compound & case & functional & remark & KIE (k$_H$/k$_D$) of the reverse reaction at 125 °C & KIE (k$_H$/k$_D$) of the reverse reaction at 400 °C \\
\hline
regular hafnium–oxygen bond near the interface of amorphous HfO$_2$ deposited on amorphous SiO$_2$ (model 2) & 0.9 Å into the amorphous HfO2 from interface 1, total charge 0, reaction: among the atoms of Hf-O + H2, a step that breaks Hf-O and H-H and forms Hf-O, Hf-H, Hf-O and O-H & r2SCAN + harmonic transition-state theory & one path at one site in one model; a more direct path may be much lower; may include a change elsewhere in the stack; the end differs between HSE06 and r2SCAN; only H's modes are counted; no tunnelling; not checked against measurements & 1.5 & 1.5 \\
near-interfacial oxygen vacancy in the GeO$_2$/Ge(001) system & 2.1 Å into the amorphous GeO2 from interface 1, total charge 0, reaction: Ge-Ge + HF → Ge-F + H-Ge & r2SCAN + harmonic transition-state theory & one path at one site in one model; only H's modes are counted; no tunnelling; not checked against measurements & 2.6 & 1.9 \\
a Si dangling bond (backed by two Si and one O) near the interface of Al2O3 on Si(001) & 0.6 Å into the Si from interface 1, the upper (001) face of Si against Al2O3, total charge +1, reaction: Si-H → bare Si + H in a nearby bond & r2SCAN + harmonic transition-state theory & one path at one site in one model; only H's modes are counted; no tunnelling; the same calculation in HSE06 missed its lab check & 1.9 & 1.6 \\
undercoordinated Si atom with a dangling bond and bonds to one O and two Si near the dielectric-semiconductor interface in model 2 of the HfO$_2$/SiO$_2$/Si(001) stack & 0.5 Å into the Si from interface 1, the upper (001) face of Si against SiO2, total charge 0, reaction: Si• + NH3 → Si-NH2 + H & r2SCAN + harmonic transition-state theory & one path at one site in one model; the bonds that change differ from those named; the released atom ends up bonded, not free; only H's modes are counted; no tunnelling; not checked against measurements & 2.5 & 1.8 \\